| Formula | Symmetry | System | Method | Result |
|---|---|---|---|---|
| L12 ZrAl3 | - | vanadium incorporated on the zirconium sublattice, 1 in 8 | r²SCAN+SOC | mean density of states in a window of roughly ±0.4 eV centred on E_F 0.452 states/eV per atom |
| cobalt nickel silicide Co3Ni3Si4 | Pmm2, orthorhombic | neutral vacancy on the silicon sublattice (site 2 of 4), 30-atom cell | r²SCAN+rVV10 | mean density of states in a window of roughly ±0.4 eV centred on E_F 0.620 states/eV per atom; spin polarisation of the electronic states near the Fermi level -30.20 %; net spin magnetization integrated over the cell 10.43 μB; largest single-site spin moment (m_max) 1.389 μB |
| RhPt2Cu4Ni intermetallic | I4/mmm, tetragonal | - | r2SCAN | mean density of states in a window of roughly ±0.4 eV centred on E_F 1.316 states/eV per atom; alloy formation enthalpy from the I4/mmm parent compounds RhPt2Cu5 and RhPt2Ni5 56.39 meV/atom |
| Sc4InN3 | P63/mmc | Ta substituting for Sc (3-fold site), 1 in 24 | PBEsol | mean density of states in a window of roughly ±0.4 eV centred on E_F 0.264 states/eV per atom |